DFT results

crystal	symmetry	system	theory	remark	electron affinity χ [eV]
tetragonal Bi$_2$O$_2$Se	I4/mmm	(101) facet, t$_{film}$ = 3.7 Å	DFT (LDA)	-	3.6
Cu2GaBSe4	I-4	(100) surface, 10.8 Å film	DFT-PBEsol	-	5.0
Sb4Se3Te3	Pm	sheet, 2 layers	PBE+D3(BJ)	doubtful	4.4
P	-	Ge substituting for P in a sheet, 1 in 32	WC	-	5.1
orthorhombic ordered Sn$_{0.5}$Ge$_{0.5}$O$_2$	Cmmm	(010) facet, t$_{film}$ = 9.8 Å	DFT-PBEsol	-	6.3
tetragonal O$_4$PaY	I4$_1$/amd	(110) facet, t$_{film}$ = 7.5 Å	SCAN	-	1.8
wurtzite AlP	P63mc	(10-10) surface, 16.7 Å film	DFT-r2SCAN	-	3.8
Si	-	(001) facet, 5.4 Å layer with hydrogen surface passivation	DFT-PBEsol	-	3.5
monoclinic AlGaInSb$_3$	Cm	(010) facet, t$_{film}$ = 6.6 Å	DFT-r2SCAN	-	4.7
trigonal ordered AlAs$_{0.5}$Sb$_{0.5}$	P3m1	(11$\bar{2}$0) facet, t$_{film}$ = 4.2 Å	DFT-PBEsol	-	3.8
rhombohedral PbSSeSn	R3m	(11$\bar{2}$0) facet, t$_{film}$ = 8.4 Å	WC	-	3.5
rhombohedral ordered AlP$_{0.6}$As$_{0.4}$	R3m	(11$\bar{2}$0) facet, t$_{film}$ = 7.9 Å	DFT-PBEsol	-	4.4
In3Al2P3As2	R3m	(11-20) surface, 6.1 Å film	DFT-PBEsol	-	4.8
fergusonite LaNbO4	C2/c	(010) surface, 17.1 Å film	DFT-PBE	-	3.2
monoclinic ordered W$_{0.5}$Mo$_{0.5}$SSe	Cm	2D sheet, number of layers: 3	PBE+D3(BJ)	-	4.1
monoclinic AlCl₃	C2/m, no. 12	2D slab, 1-layer	PBE+D3	-	2.4